Within r2SCAN, Ca2ZnSiTe (P63/mmc) (temperature: 300) is found to have a r2SCAN BTE 4ph share of heat-carrying phonon scattering at T = 300 K of 6.3 % and a κ-weighted median phonon MFP (r2SCAN, BTE, 300 K) of 31.6 nm. Within r2SCAN, CaAl9Bi2Sb7Te (R3m) is found to have a mean atomic volume of 30.3 Å³ per atom. Within an independent-particle absorption spectrum (r²SCAN, shifted to HSE06's gap), Hg2TaNbO6 (P1) is found to have a computed energy of the absorption threshold above the fundamental gap of 0.41 eV, a refractive-index anisotropy at 589 nm of 0.428 and a n at 589 nm of 2.16. Within r2SCAN, Fe2PtSe9 (P21) is found to have a ΔEf of -0.20 eV atom⁻¹. A (110)-oriented surface of CdZnAs4 (P21/c) was studied in r²SCAN+rVV10, where its surface energy per unit area equals 0.52 J/m^2. Within r²SCAN+rVV10 with the gap of HSE06, with independent particles, BiAsSe3 (Pnma) is found to have a thin-film extinction coefficient (k) at λ = 365 nm of 3.26 and a film n at 365 nm of 4.08. Within r²SCAN+rVV10, Ba2HgGe (Fm-3m) is found to have a theoretical density of 6.80 g/cm³, an E_coh of 2.97 eV atom⁻¹ and a Fermi-level density of states of 0.047 per eV per atom. Within r2SCAN, Cs4OF2 (Cmmm) is found to have an ε_elec from r2SCAN of 3.13. Within r2SCAN, Mg2AlB6 (P6/mmm) is found to have a TDDFT absorption depth at 30.4 nm of 99.7 nm, a TDDFT absorption depth at 58.4 nm of 14.1 nm, a TDDFT reflectance at 30.4 nm of 0.42 % and a TDDFT reflectance at 58.4 nm of 20.4 %. Sc3Rh4Al (P4/mmm) was studied in r2SCAN, where its theoretical density equals 7.61 g/cm³, its energy relative to competing phases equals 23 meV atom⁻¹, its E_coh equals 5.77 eV atom⁻¹ and its Fermi-level density of states equals 0.26 per eV per atom. CuMoO4 (C2/m) was studied in r²SCAN+U, where its computed smallest valence-to-conduction band separation at the same k-point equals 2.08 eV. Within r²SCAN+rVV10, LuCu (Pnma) is found to have a bulk elastic modulus of 85 GPa. HfTaW2C (P4/mmm) was studied in PBEsol, where its ΔEf equals -0.31 eV atom⁻¹. Lu5CN4 (I4/m) was studied in r2SCAN, where its bulk elastic modulus equals 176 GPa. Within HSE06, KInBi3P (Pnma) is found to have a computed smallest valence-to-conduction band separation at the same k-point of 0.25 eV. Within AMSET without the carriers' screening of phonons (r²SCAN's bands fitted to HSE06's, with spin-orbit coupling), Y2GeI2 (R-3m) (temperature: 900, bands: hse06, carriers: electrons, doping: 19) is found to have a thermoelectric power from AMSET for 10¹⁹ electrons/cm³ at 900 K of -356 uV/K, a maximum n-type power factor at 900 K (AMSET) of 30.8 μW/(cm K²), a maximum n-type power factor along the best axis at 900 K (AMSET) of 46.1 μW/(cm K²), an n-type power factor anisotropy at 900 K (AMSET, best-axis peak over worst-axis value at the same doping) of 184.5 and a zT_max (n-type, 900 K, assumed κ_lat) of 1.43.